DFT results

formula; space group; case; theory; remark; result
α-LiMgP (111) surface; -; -; DFT-r2SCAN; may be polar; γ_surf 0.82 J/m²
η-Nb₃Fe₃N; -; -; DFT-r2SCAN; -; atomic volume 13.4 Å³ per atom
Zr₄CN; I4₁md; -; DFT-r2SCAN; -; "crystallographic density D_x 6.49 g cm⁻³; E_hull (compound itself excluded from the hull) 32 meV atom⁻¹; cohesive energy per atom 6.89 eV atom⁻¹; density of states at the Fermi energy 0.62 per eV per atom"
olivine-type CaMnGeO₄; -; gap: HSE06, wavelength: 589, thickness: 500; an independent-particle absorption spectrum (r2SCAN+U, shifted to HSE06's gap); -; "computed blueshift of the optical absorption onset from the electronic band gap 0.82 eV; refractive index at 589 nm 1.80; birefringence (λ = 589 nm) 0.063"
ordered Mg₀.₂₅Cd₀.₂₅Zn₀.₅Te; I4̄; -; G0W0 with spin-orbit coupling; -; computed band gap E_g 2.42 eV
SrGa₂Te₂Se₂; Cccm; -; DFT-HSE06; -; magnetic moment per atom 0.00 Bohr magnetons per atom
FeNi₄Zn₃; P4/mmm; -; DFT-r2SCAN; -; lowest antisite pair formation energy 0.14 eV
protoenstatite (magnesium metasilicate); -; Cuᵢ defect; the study of a defect (r2SCAN, against HSE06's band edges); -; "ΔE_f of the defect at midgap under optimal growth conditions for its formation 3.16 eV; interstitial formation energy at mid-gap (elemental reference) 3.16 eV"
SrLaPtAs₂ (001) surface; C2/m; -; the study of adsorption in HSE06 (starting from r2SCAN's structures); -; "H adsorption energy (HSE06) 0.30 eV; S adsorption energy (HSE06) -1.303 eV; difference in adsorption energies (H minus S) at the HSE06 level 1.60 eV"
Ca6ZrSe8; Fm-3m; -; r2SCAN+rVV10; -; compression modulus 48 GPa
NiAuIn₂ (211) surface; Fm3̄m; -; RPBE; relaxed again to a volume 10% larger than its try's; "CO adsorption energy (RPBE) -1.20 eV; COOH adsorption energy (RPBE) -0.54 eV; RPBE adsorption energy difference (CO minus COOH) -0.66 eV"
Cu₆PbSn; Pmm2; -; DFT-r2SCAN; -; ΔH_f 0.12 eV atom⁻¹
CuCdAlTe₃; Cm; -; DFT-HSE06; -; magnetic moment per atom 0.00 Bohr magnetons per atom
Gd2Sn2O7; Fd-3m; -; DFT-r2SCAN; -; surface energy of the most stable facet and termination 1.37 J/m²
Ba₆Ir; Pnma; -; DFT-r2SCAN; -; compression modulus 9 GPa
La₃₆CrMo₅O₇₂; P1̄; -; DFT-r2SCAN; -; magnetic moment per atom 0.00 Bohr magnetons per atom